Computed values

Crystal	Symmetry	Method	Result
As₂GaHf₆	P-62m	r2SCAN	mean Bader basin volume (Hf) 17.3 Å³; mean Bader basin volume (Ga) 20.4 Å³; mean Bader basin volume (As) 24.5 Å³
Ir₂MnZn	Fm-3m	r2SCAN	mean Bader basin volume (Mn) 9.1 Å³; mean Bader basin volume (Ir) 17.8 Å³; mean Bader basin volume (Zn) 9.6 Å³
Rb3Cu2Cl7	Ccce	r²SCAN+U+rVV10	mean Bader basin volume (Rb) 27.1 Å³; mean Bader basin volume (Cu) 10.8 Å³; mean Bader basin volume (Cl) 29.1 Å³
C₁₄H₁₇NO₂	P2₁	r²SCAN+rVV10	mean Bader basin volume (C) 8.9 Å³; mean Bader basin volume (H) 6.3 Å³; mean Bader basin volume (O) 16.5 Å³; mean Bader basin volume (N) 11.0 Å³
Ca₂Ge₃Pt₄Sc	P-4m2	r2SCAN	mean Bader basin volume (Ca) 13.5 Å³; mean Bader basin volume (Sc) 10.9 Å³; mean Bader basin volume (Pt) 25.3 Å³; mean Bader basin volume (Ge) 17.5 Å³
CuRh₃V₂	Cmmm	r2SCAN	mean Bader basin volume (V) 9.5 Å³; mean Bader basin volume (Rh) 16.4 Å³; mean Bader basin volume (Cu) 11.2 Å³
AcBa₂N₄Pa	P2/m	r2SCAN	mean Bader basin volume (Ba) 25.4 Å³; mean Bader basin volume (Ac) 22.8 Å³; mean Bader basin volume (Pa) 17.9 Å³; mean Bader basin volume (N) 17.3 Å³
SiSrZn	P6₃/mmc	r2SCAN	mean Bader basin volume (Sr) 20.0 Å³; mean Bader basin volume (Zn) 21.4 Å³; mean Bader basin volume (Si) 30.4 Å³
CaMnSbO6	P-31c	r²SCAN+U	mean Bader basin volume (Ca) 12.1 Å³; mean Bader basin volume (Mn) 6.5 Å³; mean Bader basin volume (Sb) 9.1 Å³; mean Bader basin volume (O) 14.1 Å³
AgCl₆IrRb₂	Fm-3m	r²SCAN+rVV10	mean Bader basin volume (Rb) 27.2 Å³; mean Bader basin volume (Ag) 17.3 Å³; mean Bader basin volume (Ir) 14.9 Å³; mean Bader basin volume (Cl) 27.2 Å³
Ga₄NaNdSe₈	Fddd	r²SCAN+rVV10	mean Bader basin volume (Na) 10.2 Å³; mean Bader basin volume (Nd) 20.5 Å³; mean Bader basin volume (Ga) 14.0 Å³; mean Bader basin volume (Se) 32.8 Å³
B₈La₂Ru₇	P4₂/m	r2SCAN	mean Bader basin volume (La) 19.8 Å³; mean Bader basin volume (Ru) 15.5 Å³; mean Bader basin volume (B) 7.8 Å³
NaBeCrSe3	Cmcm	r2SCAN	mean Bader basin volume (Na) 10.1 Å³; mean Bader basin volume (Be) 2.3 Å³; mean Bader basin volume (Cr) 10.7 Å³; mean Bader basin volume (Se) 32.7 Å³
FeIr₂V	P4/mmm	r2SCAN	mean Bader basin volume (V) 8.8 Å³; mean Bader basin volume (Fe) 10.0 Å³; mean Bader basin volume (Ir) 17.3 Å³
C₁₆H₁₈N₂O	P-1	r²SCAN+rVV10	mean Bader basin volume (C) 10.2 Å³; mean Bader basin volume (H) 6.6 Å³; mean Bader basin volume (O) 13.0 Å³; mean Bader basin volume (N) 14.9 Å³
CGeTaTi	P6₃mc	r2SCAN	mean Bader basin volume (Ti) 9.3 Å³; mean Bader basin volume (Ta) 13.1 Å³; mean Bader basin volume (Ge) 20.2 Å³; mean Bader basin volume (C) 12.1 Å³
CmIO₅	C2/c	r2SCAN	mean Bader basin volume (Cm) 17.0 Å³; mean Bader basin volume (I) 8.7 Å³; mean Bader basin volume (O) 15.3 Å³
Au₃Pd₄Sn₂	C2/m	r2SCAN	mean Bader basin volume (Pd) 16.3 Å³; mean Bader basin volume (Au) 18.5 Å³; mean Bader basin volume (Sn) 16.0 Å³
Ba6RhN2Br3	C2/m	r²SCAN+rVV10	mean Bader basin volume (Ba) 28.0 Å³; mean Bader basin volume (Rh) 35.1 Å³; mean Bader basin volume (N) 21.6 Å³; mean Bader basin volume (Br) 39.4 Å³
C₁₁H₁₂N₂O₉	P-1	r²SCAN+rVV10	mean Bader basin volume (C) 8.1 Å³; mean Bader basin volume (H) 5.2 Å³; mean Bader basin volume (O) 15.0 Å³; mean Bader basin volume (N) 6.9 Å³
Ac3Ga6O14	P321	r2SCAN	mean Bader basin volume (Ga) 8.3 Å³; mean Bader basin volume (Ac) 21.9 Å³; mean Bader basin volume (O) 14.3 Å³
FrS₈Sc₅	C2/m	r2SCAN	mean Bader basin volume (Fr) 38.7 Å³; mean Bader basin volume (Sc) 10.2 Å³; mean Bader basin volume (S) 29.6 Å³
Co₃Cu₃O₁₂Te₂	I2₁3	r²SCAN+U	mean Bader basin volume (Cu) 9.8 Å³; mean Bader basin volume (Co) 10.1 Å³; mean Bader basin volume (Te) 8.8 Å³; mean Bader basin volume (O) 11.9 Å³
LaZn2Al5	Immm	r2SCAN	mean Bader basin volume (La) 23.6 Å³; mean Bader basin volume (Zn) 23.4 Å³; mean Bader basin volume (Al) 15.8 Å³